- In-Ga-Zn oxide (amorphous, 2:1:3 metal atomic ratio), O atom (bonded to 2 In and 1 Zn; 3.32 Å from the defect) at an O vacancy holding one H (charge +1; as H on metal; the missing O was bonded to 2 In and 2 Zn; nearest metals Zn at 2.0 Å, In at 2.1 Å, In at 2.4 Å, Zn at 2.5 Å and Zn at 3.5 Å): r2SCAN (remark: such values missed their lab check; a learned potential made the glass) C_Q (e²qQ/h) of ¹⁷O 5.26 MHz, electric-field-gradient (EFG) asymmetry η 0.55
- aqueous conversion of [Zn(H2PO4)3(H2O)3]⁻ (octahedral, singlet, ligand bound by 2 phosphoryl O and 1 phosphoryl OH, protonated at coordinated phosphoryl O and phosphoryl O ×5) to [Zn(H2PO4)3(H2O)]⁻ (tetrahedral, singlet, ligand bound by 3 phosphoryl O, protonated at phosphoryl O ×6), balanced by liquid water; ligand, in any protonation state: phosphate: LC-ωPBE-D3(BJ)/SMD//B3LYP-D4 with no outer waters (remark: not checked against measurements) change in standard Gibbs free energy at 25 °C -23.3 kJ/mol
- 4H-SiC, defect pair of antisite Si on the C sublattice and Si-site vanadium, 4H polytype, charge 0, spin 1/2, on the quasi-cubic site of C and the quasi-cubic site of Si, about C1 symmetry, nucleus: C with 3 Si at 1.86 to 1.90 Å and 1 V at 1.90 Å, 1.9 Å from the atom with the most spin: DD-PBE0 on HSE06 geometries isotropic HFCC for ¹³C -15.1 MHz, anisotropic ¹³C HFC A_aniso (A∥ = A_iso + 2A_aniso) -1.61 MHz, net unpaired spin inside the atomic Voronoi polyhedron -0.032 electrons
- W [Im-3m, no. 229], random substitution of tungsten by antimony, N_defects/N_sites = 12.0/100: PBEsol typical d_NN(Sb–Sb) 3.11 Å, typical separation of Sb from its nearest W neighbour 2.73 Å, typical d_NN(W–W) 2.68 Å
- isolated Pt adatom on H-terminated Si(100)-(2×1) (one H per dimer atom): rev-vdW-DF2 (remark: the same calculation in r2SCAN+rVV10 missed its lab check on metal adatoms; the adatom is metastable, as it's lower once it enters or rearranges the surface) E_ads (vs. isolated atom, negative = bound) -4.991 eV
- Cu(111) (clean surface), C atom (bonded to 3 H and O; one of 3 alike) of intact adsorbed PO(OMe)3, surface concentration Γ = 1.14 nm⁻²: r²SCAN ΔSCF on r²SCAN+rVV10 geometries (remark: its lab check passed, but had no case like this; the hole is probably overscreened in this small cell) BE(C 1s) relative to the Fermi edge with single-line experimental calibration 287.40 eV
- amorphous Ga-Zn oxide (Ga:Zn = 2:1), Ga atom (bonded to 4 O; 3.32 Å from the defect) at an O vacancy with two H 3.4 and 5.8 Å away (charge +2; as one H on metal and a hydroxyl; the missing O was bonded to 2 Ga and 1 Zn; the metals nearest to the vacant site are Ga at 1.7 Å, Ga at 2.0 Å, Zn at 2.2 Å, Ga at 3.3 Å and Zn at 3.4 Å): HSE06 on r²SCAN geometries (remark: such values missed their lab check; a learned potential made the glass; includes a lasting rearrangement of the glass) ⁷¹Ga QCC (C_Q) 17.9 MHz
- monoclinic Ga2O3, Mo(Ga) center, Ga site surrounded by 6 O atoms averaging 2.00 Å away, m_tot(q = +1) = 2 μB, m_tot(q = 0) = 3 μB: DD-r²SCAN (remark: the host also self-traps holes; such values missed their lab check) luminescence band width at 0 K for capture of a hole by the defect with charge 0 0.57 eV